{"formula": "AlSb", "sg": "F-43m", "case": "Zn on Al's site at the intrinsic stacking fault on (111), charge -1", "xc": "HSE06 on r²SCAN geometries (VASP)", "remark": "not checked against measurements; uncertain by about 0.005 eV from the potential step across the fault", "dopant segregation energy at the site closest to the fault plane, taken from the side of the polar fault with the lower dopant energy, negative values meaning segregation is favored [eV]": 0.010, "minimum segregation energy over sites near the planar fault, for the side of the polar fault on which the defect has the lower energy, negative if bound to the fault [eV]": 0.003}
{"formula": "Ru(CH3)Cl(CO)3* + H* → RuCl(CO)3* + CH4* step on the (0001) surface of Ru", "xc": "optB88-vdW//rev-vdW-DF2", "remark": "the same calculation in rev-vdW-DF2 missed its lab check; a much lower path may exist", "activation energy relative to the separately adsorbed reactants [eV]": 1.25}
{"formula": "amorphous Ta2O5 surface with an OH density of 4.7 nm⁻²", "case": "reaction MoCl5 → MoCl4* + Cl* at a full inhibitor layer of butanethiol (bound by BuSH + OH* → C4H9S* + H2O; 3.1 per nm²), 1.27 nm² cell", "xc": "r²SCAN+rVV10", "remark": "an unconfirmed saddle; one patch of a glass that a learned potential made; the slab has a lower form", "QTAIM charge of the reacting Ta atom at the transition state [e]": 2.95, "QTAIM charge of the reacting O atom at the transition state [e]": -1.24, "QTAIM charge of the reacting Mo atom at the transition state [e]": 1.80, "QTAIM charge of the reacting Cl atom at the transition state [e]": -0.65}
{"formula": "pristine surface of amorphous InGaZnO4", "case": "Al atom (bonded to 2 C and Cl, and to O of the surface) of intact adsorbed AlMe2Cl, coverage 0.86 per nm²", "xc": "HSE06 ΔSCF on r²SCAN+rVV10 geometries", "remark": "not checked against measurements; one small patch, and a learned potential made the glass; at best metastable, as a reacted form is lower", "shift in Al 2p3/2 binding energy from that of Al bonded to 2 C and Cl in gas-phase dimethylaluminum chloride (DMAC) [eV]": -1.28}
{"formula": "gas-phase ligand exchange between WOCl4 and Al(CH3)3 to form WO(CH3)Cl3 and Al(CH3)2Cl", "xc": "PBE0-D3(BJ)//ωB97X-D3(BJ)", "remark": "not checked against measurements", "TS enthalpy at 298 K relative to separated reactants (singlet pathway, step 1 of 2) [kJ mol⁻¹]": -45.2}
{"formula": "the reaction CH3CH* + O* → CH3C* + OH* on Mo(111)", "xc": "harmonic transition-state theory on optB88-vdW//rev-vdW-DF2", "remark": "the same calculation in rev-vdW-DF2 missed its lab check on barriers", "log10(kf/s⁻¹) at 200 °C, per site at unit coverages": 4.2, "log10(kf/s⁻¹) at 300 °C, per site at unit coverages": 5.6, "log10(kf/s⁻¹) at 400 °C, per site at unit coverages": 6.6, "log10 kb (s⁻¹ per site, unit coverages) at 300 °C": 6.8}
{"formula": "clean Ir(111)", "case": "surface Ir atom (bonded to 9 Ir, and to O of the adsorbate; level with the adsorbate-free surface's top heavy atom; one of 2 alike) beside intact adsorbed hexafluoroacetylacetone (enol), coverage 0.98 per nm²", "xc": "PBEsol ΔSCF on r²SCAN+rVV10 geometries", "remark": "its lab check passed, but had no case like this", "Ir 4f7/2 core-level binding energy (CLBE, Fermi-level reference, aligned to one measured peak) [eV]": 60.47, "Ir 4f7/2 core-level shift with respect to the substrate line [eV]": -0.34}
{"formula": "amorphous Al2O3 with 7.2 OH per nm²", "case": "reaction O-H* + AlMe2(OiPr) → O-AlMe(OiPr)* + CH4 (AlMe2(OiPr) = isopropoxodimethylaluminium) at a full inhibitor layer of (dimethylamino)trimethylsilane (bound by SiMe3(NMe2) + H* → SiC3H9* + C2H7N; 2.7 per nm²), 1.11 nm² cell, gas at 10 Pa", "xc": "transition-state theory on ωB97M-V//r²SCAN+rVV10", "remark": "not checked against measurements; one patch of a glass that a learned potential made; the slab has a lower form; with estimated vibrations", "log10 of net reaction events per site per second at 150 °C, disregarding competing reactions": -4.2, "log10 of net reaction events per site per second at 250 °C, disregarding competing reactions": -4.5, "log10 of net reaction events per site per second at 350 °C, disregarding competing reactions": -4.7}
{"formula": "amorphous HfO2 surface with an OH density of 6.7 nm⁻²", "case": "reaction [C6H5S]* + HfCp(NMe2)3 → NMe2* + [C6H5S]Hf(C5H5)(NMe2)2 (HfCp(NMe2)3 = (cyclopentadienyl)tris(dimethylamido)hafnium) at a full inhibitor layer of benzenethiol (bound by PhSH + OH* → C6H5S* + H2O; 4.2 per nm²), 1.19 nm² cell", "xc": "optB88-vdW//r²SCAN+rVV10", "remark": "not checked against measurements; one patch of a glass that a learned potential made", "ΔEr for forming the adsorbed products from the non-interacting reactants [eV]": -0.90, "reaction energy between isolated reactants and isolated products [eV]": 0.15}
{"formula": "non-crystalline AlOF", "case": "reaction AlBr2* + F* → Al vacancy + AlFBr2(g) at a top Al atom (originally bonded to 4 F and 2 O), in a rebuilt form of the surface, 1.39 nm² cell", "xc": "HSE06-D3(BJ)//r²SCAN+rVV10", "remark": "not checked against measurements; a state may be metastable; one site of one small amorphous model", "desorption energy of the etching product [eV]": 5.21}
{"formula": "InH(OH) → In(OH) + H (gas phase)", "xc": "ωB97M-V//ωB97X-D3(BJ)", "remark": "not checked against measurements", "bond dissociation energy at 0 K [eV]": 0.90}
{"formula": "cubic Ru4LaSb12", "sg": "Im-3", "case": "r2SCAN structure", "xc": "PBEsol + Boltzmann transport with a constant mean free path", "remark": "the same calculation in r2SCAN missed its lab check", "ordinary low-field Hall coefficient RH at 295 K (negative for electrons) [×10⁻¹⁰ m³/C]": 16.1}
{"formula": "MnP-type MoAs", "sg": "Pnma", "case": "r2SCAN structure, axes b < a < c", "xc": "DFT-r2SCAN", "(ρ₀λ)_a, constant mean free path [×10⁻¹⁶ Ω m²]": 15.3, "product of bulk resistivity and electron mean free path for current along b, with constant mean free path [×10⁻¹⁶ Ω m²]": 17.5, "ρλ along the c axis at constant λ [×10⁻¹⁶ Ω m²]": 27.6, "product of bulk resistivity and electron mean free path ρ0λ (constant λ, conductivity averaged over directions) [×10⁻¹⁶ Ω m²]": 18.9}
{"formula": "hydrogen-terminated Si(001)-2×1 surface with SB steps in the non-rebonded configuration", "case": "reaction SiCl4(g) + H* → SiCl3* + HCl(g) (exchange with a surface group; the two bonds swap partners) at a surface Si atom at a step's edge, 4.73 nm² cell", "xc": "HSE06-D3(BJ)//r²SCAN+rVV10", "remark": "not checked against measurements", "Ea (relative to the adsorbed state) [eV]": 2.49, "TS energy vs. separated reactants [eV]": 2.05, "ΔE‡_rev (adsorbed products) [eV]": 1.73, "energetic span of the reaction path, desorption included (largest rise from any state to a later one) [eV]": 2.49}
{"formula": "the gas-phase protolysis Al(CH3)3 + N2H4 → Al(NH2NH)(CH3)2 + CH4", "xc": "ωB97M-V//ωB97X-D3(BJ)", "remark": "this method missed its lab check on activation energies", "298 K activation enthalpy for the singlet channel measured from the separated-reactant asymptote [kJ mol⁻¹]": 16.5}
{"formula": "HfSiO4", "sg": "I41/amd", "case": "vacancy of Si, charge +1, spin 3/2, about Cs symmetry, nucleus: Si with 5 O at 1.65 to 1.78 Å, part of the defect, 3.28 Å from the atom with the most spin", "xc": "DFT-HSE06", "remark": "this charge is never the stable one; a lower, rearranged state exists; the state is in doubt; the ground state is unsure", "spin density integrated over the atom's Voronoi cell [electrons]": -0.017, "s-orbital spin population in the atom's PAW sphere [electrons]": -0.003, "PAW-sphere p spin population of the atom [electrons]": -0.008, "atomic d spin population ρd (PAW sphere) [electrons]": -0.005}
{"formula": "polar orthorhombic (Pca21) Hf0.5Zr0.5O2 with La on 6.25% of the cation sites, Si on 3.12% of the cation sites and compensating vacancies on 1.56% of the O sites", "case": "stress-free, one quasi-random Zr15Hf14La2SiO63 cell", "xc": "r²SCAN+rVV10", "remark": "not checked against measurements", "bulk modulus K (VRH) [GPa]": 198, "VRH shear modulus [GPa]": 93}
{"formula": "bare W(110)", "case": "(cyclopentadienyl)tris(dimethylamido)hafnium adsorbed on a full inhibitor layer of 3-hexyne (bound by hexyne → C6H9* + ½ H2; 3.4 per nm²), less one molecule per cell,, 1.48 nm² cell", "xc": "transition-state theory on rev-vdW-DF2//r²SCAN+rVV10", "remark": "not checked against measurements; with estimated vibrations", "log10 k_des (k_des in s⁻¹) for desorption of the intact molecule at 150 °C": 10.7}
{"formula": "Co-doped monoclinic HfO2 (P21/c) with Co on 6.25% of cation sites and charge-compensating vacancies on 3.12% of O sites", "case": "stress-free, one quasi-random Hf30Co2O62 cell", "xc": "HSE06 on r²SCAN+rVV10 geometries", "remark": "not checked against measurements", "calculated band gap Eg (counting any defect levels) [eV]": 4.44}
{"formula": "amorphous In-Ga-Zn oxide (In:Ga:Zn = 1:1:4)", "case": "O atom (bonded to 4 Zn at 1.89 to 2.08 Å), defect-free, quenched sample 2", "xc": "LAK on r²SCAN geometries", "remark": "such values missed their lab check; a learned potential made the glass", "¹⁷O quadrupolar coupling constant C_Q [MHz]": -0.97}
{"formula": "α-cristobalite SiO2(101) with 4.9 single silanols per nm²", "case": "butanethiol adsorbed, 1.63 nm² cell", "xc": "transition-state theory on r²SCAN+rVV10", "remark": "not checked against measurements", "Arrhenius desorption activation energy of the intact molecule at 250 °C [eV]": 0.59, "log10 of the prefactor of molecular desorption in s⁻¹ at 250 °C": 17.5, "log10 k_des (k_des in s⁻¹) for desorption of the intact molecule at 150 °C": 10.4, "log10 k_des (k_des in s⁻¹) for desorption of the intact molecule at 250 °C": 11.8, "log10 k_des (k_des in s⁻¹) for desorption of the intact molecule at 350 °C": 12.7}
{"formula": "the gas-phase ligand exchange AlH(CH3)2 + SiH2Cl2 → AlH(CH3)Cl + SiH2ClCH3", "xc": "transition-state theory with Eckart tunneling on ωB97M-V//ωB97X-D3(BJ)", "remark": "not checked against measurements", "common logarithm of the high-pressure limiting rate coefficient in cm³ molecule⁻¹ s⁻¹ at 100 °C": -25.0, "common logarithm of the high-pressure limiting rate coefficient in cm³ molecule⁻¹ s⁻¹ at 200 °C": -22.9, "common logarithm of the high-pressure limiting rate coefficient in cm³ molecule⁻¹ s⁻¹ at 300 °C": -21.5, "common logarithm of the high-pressure limiting rate coefficient in cm³ molecule⁻¹ s⁻¹ at 400 °C": -20.5}
{"formula": "SiHN(CH3)2(ads) → N(CH3)2(ads) + SiH(ads) on CoSi2(111) with Si termination", "xc": "rev-vdW-DF2", "remark": "this method missed its lab check", "activation energy from the adsorbed reactant [eV]": 0.45}
{"formula": "wurtzite-type Al0.75Sc0.25N with charge-balanced vacancy concentrations of 4.17% on the cation sublattice and 4.17% on the N sublattice", "case": "stress-free, one quasi-random Al34Sc12N46 cell, uniform polarization reversal through the layered hexagonal structure", "xc": "DFT-r2SCAN", "remark": "the same calculation in r2SCAN+rVV10 missed its lab check; real films switch at far lower fields", "intrinsic coercive field from the maximum slope of the switching path, forward [MV/cm]": 14.6, "backward intrinsic coercive field (maximum-slope estimate from the switching path) [MV/cm]": 16.8}
{"formula": "amorphous Si3N4 with 4.3 NH2 and 4.3 NH per nm²", "case": "dichlorobis(cyclopentadienyl)hafnium adsorbed on a full inhibitor layer of acetylacetone (enol) (bound by Hacac + NH2* → C5H7O2* + NH3; 3.4 per nm²), less one molecule per cell,, 1.16 nm² cell", "xc": "transition-state theory on optB88-vdW//r²SCAN+rVV10", "remark": "not checked against measurements; one patch of a glass that a learned potential made; the slab has a lower form; with estimated vibrations", "Arrhenius desorption activation energy of the intact molecule at 250 °C [eV]": 1.15, "log10 k_des (k_des in s⁻¹) for desorption of the intact molecule at 150 °C": 3.9, "log10 k_des (k_des in s⁻¹) for desorption of the intact molecule at 250 °C": 6.5, "log10 k_des (k_des in s⁻¹) for desorption of the intact molecule at 350 °C": 8.3}
{"formula": "interstitial O at the Σ5 (310)[001] symmetric tilt grain boundary in CsCl-type NiAl", "case": "1.29 solute atoms per nm²", "xc": "PBEsol + Landauer transport", "remark": "the same calculation in r2SCAN missed its lab check on pure metals' clean boundaries", "additional specific resistance due to the solute [fΩ m²]": 0.075, "RA [fΩ m²]": 0.632, "mean reflection coefficient for electrons [%]": 38.9, "Landauer–Büttiker conductance per unit area [×10¹⁵ S/m²]": 0.6153}
{"formula": "Cu2O(100) with 5.6 bridging OH per nm² (a model of copper's native oxide), carrying the product of O-H* + MoCl5 → O-MoCl4* + HCl", "case": "H2 adsorbed, 1.43 nm² cell, gas at 10 Pa", "xc": "transition-state theory on optB88-vdW//r²SCAN+rVV10", "remark": "not checked against measurements", "log10(θ) at adsorption-desorption equilibrium for the intact molecule, 250 °C, reactions ignored": -9.4}
{"formula": "Si0.5Ge0.5(100)-2×1 surface with one chlorine atom bonded to each end of every dimer", "case": "reaction BCl3 → BCl2* + Cl* (with further changes of bonds, opening one of the surface's Si-Ge bonds), 1.22 nm² cell, gas at 10 Pa", "xc": "transition-state theory on optB88-vdW//r²SCAN+rVV10", "remark": "r2SCAN+rVV10 missed its lab check on sticking probabilities; one random arrangement of the alloy; other bonds change too", "common logarithm of the rate coefficient for the reverse process (per second) at 250 °C": 7.3}
{"formula": "neutral Rb atom interacting with a neutral Tl atom in vacuum", "case": "lowest electronic state found, relative to the separate atoms", "xc": "scalar-relativistic PBE0", "remark": "not checked against measurements; lacks spin-orbit coupling, which matters here", "E_int at R = 3 Å [eV]": -0.150}
{"formula": "a-Al2O3/a-InGaZnO4 stack", "case": "model's 4 O atoms bonded to two Ga and one Al in the amorphous InGaZnO4 in a stack", "xc": "PBEsol on HSE06 geometries", "remark": "atoms' shifts narrowly missed their lab check; one small model of the interface", "mean O 1s chemical shift (initial state) from the average binding energy in the bulk-like region of the amorphous InGaZnO4 [eV]": -0.51, "lower end of the range of initial-state O 1s binding energy shifts from the average line inside the amorphous InGaZnO4 [eV]": -0.91, "maximum initial-state O 1s XPS chemical shift, measured from the mean peak position inside the amorphous InGaZnO4 [eV]": -0.11}
{"formula": "the reaction CH3CH* + O* → CH2CH* + OH* on Co(0001)", "xc": "RPBE//rev-vdW-DF2", "remark": "not checked against measurements", "ΔEr (each adsorbed species calculated separately) [eV]": 0.32}
{"formula": "gas-phase reaction Ta(CH3O)5 → Ta(CH3O)4 + CH3O", "xc": "rev-vdW-DF2//PBE0-D3(BJ)", "remark": "not checked against measurements", "ΔrH(298 K) [kJ mol⁻¹]": 415.8}